First-principles data

excess W atom in non-crystalline W50Si20N30, relaxation started from the biggest holes in the network, averaged over sites / r²SCAN (remark: this method missed its lab check; a learned potential made the glass; an estimate, as the glass settled further at some sites; other atoms move most in some hops; single hops understate the barrier to diffusion) / transition-state solution energy for the easiest hop, relative to bulk tungsten 2.47 eV
excess Sb atom in non-crystalline TaN, relaxation started from the biggest holes in the network, averaged over sites / PBEsol on r2SCAN geometries (remark: the same calculation in r2SCAN missed its lab check; a learned potential made the glass; an estimate, as the glass settled further at some sites; single hops understate the barrier to diffusion) / transition-state solution energy for the easiest hop, relative to bulk antimony 5.01 eV
excess Mo atom in non-crystalline W2C, relaxation started from the biggest holes in the network, averaged over sites / PBEsol on r2SCAN geometries (remark: the same calculation in r2SCAN missed its lab check; a learned potential made the glass; an estimate, as the glass settled further at some sites; single hops understate the barrier to diffusion) / transition-state solution energy for the easiest hop, relative to bulk molybdenum 3.41 eV
excess B atom in non-crystalline Ta36Si14N50, relaxation started from the biggest holes in the network, averaged over sites / RPBE on r2SCAN geometries (remark: the same calculation in r2SCAN missed its lab check; a learned potential made the glass; the glass settled further at some sites; an estimate, as the glass settled further at some sites; single hops understate the barrier to diffusion) / transition-state solution energy for the easiest hop, relative to bulk boron 1.46 eV
an extra Ti atom in amorphous W2C, relaxed from the largest voids, mean over sites / PBEsol on r2SCAN geometries (remark: the same calculation in r2SCAN missed its lab check; a learned potential made the glass; the glass settled further at some sites; other atoms move most in some hops; an estimate, as the glass settled further at some sites; some hops end in hardly any well; single hops understate the barrier to diffusion) / transition-state solution energy for the easiest hop, relative to bulk titanium 2.33 eV
excess Ge atom in non-crystalline Ti37Al27C36, relaxation started from the biggest holes in the network, averaged over sites / PBEsol on r2SCAN geometries (remark: the same calculation in r2SCAN missed its lab check; a learned potential made the glass; other atoms move most in some hops; an estimate, as the glass settled further at some sites; single hops understate the barrier to diffusion) / transition-state solution energy for the easiest hop, relative to bulk germanium 1.33 eV
excess Zn atom in non-crystalline Ir45Ta55, relaxation started from the biggest holes in the network, averaged over sites / PBEsol on r2SCAN geometries (remark: not checked against measurements; a learned potential made the glass; other atoms move most in some hops) / transition-state solution energy for the easiest hop, relative to bulk zinc 1.49 eV
excess In atom in non-crystalline TaN, relaxation started from the biggest holes in the network, averaged over sites / PBEsol on r2SCAN geometries (remark: the same calculation in r2SCAN missed its lab check; a learned potential made the glass; an estimate, as the glass settled further at some sites; single hops understate the barrier to diffusion) / transition-state solution energy for the easiest hop, relative to bulk indium 5.25 eV
excess Ta atom in non-crystalline Ta40W35Si25, relaxation started from the biggest holes in the network, averaged over sites / r²SCAN (remark: this method missed its lab check; a learned potential made the glass; other atoms move most in some hops; some hops don't start from their lowest state; the glass settled further at some sites; an estimate, as the glass settled further at some sites; single hops understate the barrier to diffusion) / transition-state solution energy for the easiest hop, relative to bulk tantalum 2.79 eV
excess Sn atom in non-crystalline W36Si14N50, relaxation started from the biggest holes in the network, averaged over sites / PBEsol on r2SCAN geometries (remark: the same calculation in r2SCAN missed its lab check; a learned potential made the glass; an estimate, as the glass settled further at some sites; other atoms move most in some hops; some hops don't start from their lowest state; single hops understate the barrier to diffusion) / transition-state solution energy for the easiest hop, relative to bulk tin 2.97 eV
excess Ru atom in non-crystalline Ta4N5, relaxation started from the biggest holes in the network, averaged over sites / PBEsol on r2SCAN geometries (remark: the same calculation in r2SCAN missed its lab check; a learned potential made the glass; an estimate, as the glass settled further at some sites; the glass settled further at some sites; single hops understate the barrier to diffusion) / transition-state solution energy for the easiest hop, relative to bulk ruthenium 1.86 eV
excess Mg atom in non-crystalline Ru72B28, relaxation started from the biggest holes in the network, averaged over sites / r²SCAN (remark: not checked against measurements; a learned potential made the glass; other atoms move most in some hops) / transition-state solution energy for the easiest hop, relative to bulk magnesium 2.76 eV
excess Ge atom in non-crystalline Ta40W35Si25, relaxation started from the biggest holes in the network, averaged over sites / RPBE on r2SCAN geometries (remark: the same calculation in r2SCAN missed its lab check; a learned potential made the glass; an estimate, as the glass settled further at some sites; the glass settled further at some sites; single hops understate the barrier to diffusion) / transition-state solution energy for the easiest hop, relative to bulk germanium 2.11 eV